DFT results

Crystal  Case  Method  Remark  Result
dissociation of adsorbed Ni(CO) into Ni* and CO* on Ni/Si-terminated NiSi(111)  -  r2SCAN+rVV10//rev-vdW-DF2  this method puts whole depositions too far uphill  reaction energy (each species adsorbed separately) 0.97 eV
elementary step CCHCHC(O)CHC* + * → CHCHC* + CCHCO* on Rh(111)  -  optB88-vdW//rev-vdW-DF2  not checked against measurements  reaction energy (each species adsorbed separately) 0.14 eV
surface dissociation step CH$_3$CCH$_2$N(CH$_3$)CH$_3$* + * → CH$_3$CCHN(CH$_3$)CH$_3$* + H* on Al/Ni-terminated NiAl(110)  -  RPBE//rev-vdW-DF2  not checked against measurements  reaction energy (each species adsorbed separately) -0.02 eV
cyclo[CH$_2$CH$_2$CH$_2$CH$_2$CH$_2$CH]* → cyclo[CH$_2$CH$_2$CH$_2$CH$_2$CHCH]* + H* on Ru(10$\bar{1}$5)  -  optB88-vdW//rev-vdW-DF2  not checked against measurements  reaction energy (each species adsorbed separately) -0.59 eV
surface reaction CH$_3$CH(CH$_3$)NC(CH$_3$)O(ads) + O(ads) → CH$_3$CH(CH$_2$)NC(CH$_3$)O(ads) + OH(ads) on Co(0001)  -  r2SCAN+rVV10//rev-vdW-DF2  not checked against measurements  reaction energy (each species adsorbed separately) 0.12 eV
pristine IrO$_2$(110) surface  etch step *Ir + *OH + HCl(g) → *Ir-Cl + H2O(g) (HCl turning OH into H2O; once the site has reacted with 1 HCl), lateral cell area of 1.20 nm²  rev-vdW-DF2//r2SCAN+rVV10  not checked against measurements; its electronic state is in doubt  reaction energy (from the separated reactants to the separated products) 0.70 eV
the reaction CH3OH* → CH2OH* + H* on Co/Si-terminated CoSi(100)  -  optB88-vdW//rev-vdW-DF2  not checked against measurements  reaction energy (each species adsorbed separately) 0.41 eV
the reaction cyclo[CH2CHCHCHCHCHCHCH]* → cyclo[CCH2CHCHCHCHCHCH]* + H* on Si-terminated PtSi(011) (axes b < a < c)  -  r2SCAN+rVV10//rev-vdW-DF2  not checked against measurements  reaction energy (each species adsorbed separately) -0.38 eV
a-MoO$_3$ with 4.1 OH/nm² (Mo native oxide model)  reaction hexyne → C6H9* + H* (by C-H scission; hexyne = 3-hexyne), lateral cell area: 1.46 nm²  r2SCAN+rVV10  not checked against measurements; one patch of a glass that a learned potential made  reaction energy (from the separated reactants to the adsorbed products) -0.97 eV
Si(100)-(2×1) surface with every surface dimer terminated by one Cl per atom  etch step (*Si)2(*SiCl)Si• + F2(g) → (*Si)2(*SiCl)SiF + F(g) (the dangling bond taking F from F2), lateral cell area of 1.18 nm²  r2SCAN+rVV10  not checked against measurements; its electronic state is in doubt; other bonds change too  reaction energy (from the separated reactants to the adsorbed products, before desorption) -7.70 eV; desorption energy of the gaseous product 3.61 eV
Al(CH$_3$)$_2$Cl* + TaCl$_5$* → Al(CH$_3$)$_2$Cl$_2$* + TaCl$_4$* on Al$_3$Ta(110) (Al termination)  -  r2SCAN+rVV10//rev-vdW-DF2  this method puts whole depositions too far uphill; the program warned about an electronic state  reaction energy (each species adsorbed separately) -0.54 eV
otherwise clean AlN(11-20)  reaction OH* → O* + H* (decomposition of an adsorbed fragment; the group's H moves to a surface N atom that is three or more bonds from its site, and its O atom bonds to a surface Al atom that is two bonds from its site) at two bonded surface atoms (Al-OH and N-H), periodic cell with a 1.07 nm² cross section  r2SCAN+rVV10  not checked against measurements  reaction energy 1.23 eV